Calculated properties

* amorphous InGaZnO4 of low density (5.24 g/cm³), In atom (bonded to 5 O at 2.07 to 2.14 Å), defect-free, quenched sample 4: r2SCAN meta-GGA (remark: such values missed their lab check, which had only other elements; a learned potential made the glass) nuclear quadrupole interaction constant C_Q(¹¹⁵In) 149 MHz, asymmetry parameter η of the electric field gradient tensor 0.28
* amorphous In-Ga-Zn-O (In:Ga:Zn = 10:1:1), In atom (bonded to 6 O; 3.59 Å from the defect) at an O vacancy holding one H (charge +1; as H on metal; the missing O was bonded to 2 In and 1 Ga; nearest metals Ga at 2.0 Å, In at 2.4 Å, In at 2.7 Å, In at 3.1 Å and In at 3.3 Å): LAK on r2SCAN geometries (remark: such values missed their lab check, which had only other elements; a learned potential made the glass) nuclear quadrupole interaction constant C_Q(¹¹⁵In) -197 MHz
* amorphous In2O3, In atom (neighbours O at 2.03, 2.10, 2.16, 2.20 and 2.25 Å; nearest metal In at 3.32 Å; 2.56 Å from the defect) at interstitial H (charge +1; as a hydroxyl; nearest metals In at 2.6 Å, In at 2.7 Å, In at 2.8 Å, In at 2.9 Å and In at 3.1 Å): r2SCAN meta-GGA (remark: such values missed their lab check, which had only other elements; a learned potential made the glass) nuclear quadrupole interaction constant C_Q(¹¹⁵In) -208 MHz, asymmetry parameter η of the electric field gradient tensor 0.80
* amorphous In-Ga-Zn oxide (In:Ga:Zn = 2:1:1), In atom (bonded to 6 O at 2.10 to 2.38 Å), defect-free, quenched sample 4: LAK on r2SCAN geometries (remark: such values missed their lab check, which had only other elements; a learned potential made the glass) nuclear quadrupole interaction constant C_Q(¹¹⁵In) 212 MHz
* amorphous oxide of In and Ga in the atomic ratio 3:1, In atom (bonded to 6 O; 2.49 Å from the defect) at interstitial H (charge -1; as a hydroxyl; nearest metals In at 2.5 Å, In at 2.5 Å, In at 2.8 Å, In at 3.0 Å and In at 3.1 Å): HSE06 on r2SCAN geometries (remark: such values missed their lab check, which had only other elements; a learned potential made the glass; it may ionize in a larger cell; metals trap two of the electrons, and in HSE06 such forms are almost never as stable as charge +1; includes a lasting rearrangement of the glass) nuclear quadrupole interaction constant C_Q(¹¹⁵In) -211 MHz